NbSe2Br2 [C2/m]; DFT-LDA (remark: doubtful: it includes the strain energy of another functional's geometry); formation energy from the elements -0.97 eV/atom
Li2SnGeS4 [Cm], Ga substituting for Ge, 1 in 4; DFT (PBEsol); substitution energy 0.08 eV
monoclinic TaMo [No. 12], (100) surface plane, 11.9 Å film; hybrid DFT (HSE06); workfunction 3.87 eV
SrPtO3 [R-3], (11-20) surface, 11.1 Å film; hybrid DFT (HSE06); calculated energy gap 2.24 eV
In4BiSb3O8 [R-3m]; TM (remark: doubtful: it includes the strain energy of another functional's geometry); energy of mixing ΔE$_{mix}$ (reference states: InBiO$_2$ and InSbO$_2$, both in space group R$\bar{3}$m) -1.725 meV per atom
tetragonal CaMg$_{14}$Zr [No. 123], $\mathrm{O_{i}}$[0], 32-atom cell; DFT (r2SCAN); maximum host-atom displacement 0.042 Å
Ga5Al3Sb8 [Amm2], Si substituting for Al (site 2 of 2), 1 in 6; DFT (r2SCAN); unit cell dimension a 4.369 Å; b 17.41 Å; lattice parameter c 12.28 Å; average distance from the impurity site to the 4 nearest atoms 2.651 Å; relative change in volume per atom 0.387 %
trigonal TaNb$_2$WCo$_8$ [No. 156], $\mathrm{Vac_{Nb}}$[0] (next to 12 Co, 1 Nb and 3 Ta), 36-atom cell, from the pure elements; hybrid DFT (HSE06) (remark: doubtful: it includes the strain energy of another functional's geometry); energy of formation -13.99 eV